Calculated properties

According to r2SCAN + defect scattering theory, the oxygen-vacancy pair (O(i)–Vac(Ti)) in Ti5Si3 (P63/mcm) (vacancy on the 6g Ti site) (remark: not checked against measurements; only the initial slope, as a whole at.% may add far less) has an average residual resistivity per at.% over crystal directions, dilute limit of 77.0 μΩ cm per at.%, an a-axis residual resistivity per atomic percent in the dilute limit of 96.3 μΩ cm per at.% and a residual resistivity increase per at.% of defects along [001], dilute limit of 38.6 μΩ cm per at.%.